With r2SCAN, we obtain for double perovskite Ba2YSbO6 (Fm-3m) a temperature coefficient of the conduction band edge at 300 K (fixed lattice) of -0.77 meV/K, a fixed-lattice zero-point renormalisation of the conduction band edge of -287 meV and a fixed-lattice ΔE_CBM(300 K) of -435 meV. Calculations on MgZn3Se4 (P-43m, cubic) with r2SCAN yield a valence band edge slope dE_v/dT at 300 K with fixed lattice parameters of 0.23 meV/K, a shift of the valence band top due to zero-point vibrations in a fixed cell of 48 meV and a fixed-lattice ΔE_VBM(300 K) of 95 meV. With r2SCAN, we obtain for zincblende cadmium(II) selenide (F-43m, cubic) a valence band edge slope dE_v/dT at 300 K with fixed lattice parameters of 0.22 meV/K, a shift of the valence band top due to zero-point vibrations in a fixed cell of 31 meV and a fixed-lattice ΔE_VBM(300 K) of 83 meV. With r2SCAN, we obtain for iridium dinitride (P2_1/c, monoclinic) a valence band edge slope dE_v/dT at 300 K with fixed lattice parameters of 0.08 meV/K, a shift of the valence band top due to zero-point vibrations in a fixed cell of 64 meV and a fixed-lattice ΔE_VBM(300 K) of 75 meV. With r2SCAN, we obtain for AgAuP3 (C2/m, monoclinic) (remark: By 300 K the gap moves by over half of itself, which is too much for a theory of second order) a temperature coefficient of the conduction band edge at 300 K (fixed lattice) of 0.05 meV/K, a fixed-lattice zero-point renormalisation of the conduction band edge of -13 meV and a fixed-lattice ΔE_CBM(300 K) of 5 meV. With r2SCAN, we obtain for Mg2OS (Pmmn) a temperature coefficient of the conduction band edge at 300 K (fixed lattice) of -0.21 meV/K, a fixed-lattice zero-point renormalisation of the conduction band edge of -124 meV and a fixed-lattice ΔE_CBM(300 K) of -157 meV. With r2SCAN, we obtain for GeSi7 (P-43m, cubic) a valence band edge slope dE_v/dT at 300 K with fixed lattice parameters of 0.13 meV/K, a shift of the valence band top due to zero-point vibrations in a fixed cell of 33 meV and a fixed-lattice ΔE_VBM(300 K) of 55 meV. Calculations on Al2SbAs (I-42d) with r2SCAN yield a temperature coefficient of the conduction band edge at 300 K (fixed lattice) of -0.17 meV/K, a fixed-lattice zero-point renormalisation of the conduction band edge of -32 meV and a fixed-lattice ΔE_CBM(300 K) of -66 meV.